Crystal & Space group & Case & Theory & Remark & Result \\
\hline
alpha-Al$_{2}$O$_{3}$ & R$\bar{3}$c & substitutional La impurity at the Al site neighboring a substitutional C impurity at the Al site, charge +2, spin 1/2, about C1 symmetry, nucleus: O with 3 Al at 1.79 to 1.98 Å, 2.08 Å from the atom with the most spin & r2SCAN on HSE06 geometries & the sign means little, as η is near 1 & eQV_zz/h at the ¹⁷O nucleus 6.64 MHz \\
monoclinic HfO$_{2}$ & - & Cu interstitial neighboring a substitutional Zr impurity at the Hf site, charge +2, spin 1/2, about C1 symmetry, nucleus: O with 1 Cu at 1.91 Å and 3 Hf at 2.15 to 2.21 Å, 1.91 Å from the atom with the most spin & r2SCAN on HSE06 geometries & - & eQV_zz/h at the ¹⁷O nucleus -3.50 MHz; spin density integrated over the atom's Voronoi cell 0.104 electrons \\
monoclinic ZrO2 & P21/c & Se on O's site, charge +1, spin 1/2, on the O site with 3 Zr at a mean 2.09 Å, about C1 symmetry, nucleus: O with 4 Zr at 2.18 to 2.28 Å, 2.85 Å from the atom with the most spin & r2SCAN on HSE06 geometries & this charge is never the stable one & eQV_zz/h at the ¹⁷O nucleus -0.66 MHz; spin density integrated over the atom's Voronoi cell 0.064 electrons \\